formula & symmetry & case & experiment & method & calculated band gap [eV] \\
\hline
tetragonal Co$_2$ZrGe$_2$ & I4/mmm, tetragonal & biaxial ε$_∥$ = -1.6%, (110) plane & - & r2SCAN+rVV10 & 0.00 \\
rhombohedral cadmium cyanamide (CdCN$_2$) & R-3m, rhombohedral & -0.75% axial strain in the [11-20] direction & - & HSE06 & 3.60 \\
ZrIn3 & I4/mmm & +2.4% biaxial strain in the (001) plane & - & r2SCAN+D3(BJ)-ATM & 0.00 \\
orthorhombic HfSi$_2$GeO$_8$ & Cmm2, orthorhombic & - & - & r²SCAN & 3.46 \\
wolframite InTaO4 & P2/c & - & - & WC & 3.64 \\
trigonal Ge$_2$Si & P-3m1, trigonal & biaxial ε$_∥$ = -0.75%, (0001) plane & - & MS2 & 0.62 \\
BeCd5S4Se2 & Cm & - & - & GW (G0W0@r2SCAN) & 2.23 \\
monoclinic CaNa$_2$SiSTe$_3$ & Cm, monoclinic & - & - & HSE06 & 1.86 \\
rhombohedral BaTiO3 & R3m & +1.5% uniaxial strain along [11-20] & unstrained BaTiO3 (P4mm): band gap 3.1 eV (bulk) & HSE06 & 3.69 \\
RbBa2TaO5 & Immm & -0.8% biaxial strain in the (010) plane & - & HSE06 & 4.84 \\
β-NiMn & - & [111] axis strained by +4.5%, remaining dimensions unchanged & unstrained NiMn (L1_0, P4/mmm): band gap 0 eV (a metal, no gap) & LDA & 0.00 \\
rhombohedral BaSrCuGa & R3m, rhombohedral & - & - & HSE06 & 0.00 \\
monoclinic gallium niobate (GaNbO$_4$) & C2/m, monoclinic & - & - & HISS & 5.88 \\
cubic MgRuNiAl & F-43m, cubic & - & - & HSE06 & 0.00 \\
tetragonal Sr$_3$PbSe$_4$ & P4/mmm, tetragonal & biaxial ε$_∥$ = +0.5%, (001) plane & - & PBEsol & 1.21 \\
cubic LiAgS & F-43m, cubic & - & - & SCAN0 & 2.27 \\
Ti4WC4 & I4/m & - & - & HSE06 & 0.00 \\
trigonal SrPbSO$_6$ & P312, trigonal & - & - & GLLB-SC & 3.38 \\
trigonal zinc oxide (ZnO) & P3m1, trigonal & - & ZnO (P63mc): band gap 3.2 eV (300 K) & HSE06 & 2.44 \\
tetragonal Ge$_3$Si$_5$ & I-42m, tetragonal & - & - & HSE12 & 1.25 \\
tetragonal HgZnTe$_2$ & P-4m2, tetragonal & - & - & evGW@r2SCAN & 0.95 \\
tetragonal CsInSe$_2$ & I-4m2, tetragonal & - & CsInSe2 (phase not stated): band gap 2.81 eV & HSE06 & 1.99 \\
tetragonal Sr$_2$CaCu & P4mm, tetragonal & at the lattice parameters of Sr$_2$CaAu & - & HISS & 0.00 \\
rhombohedral BeHgCd$_2$S$_4$ & R3m, rhombohedral & - & - & PBEsol & 0.73 \\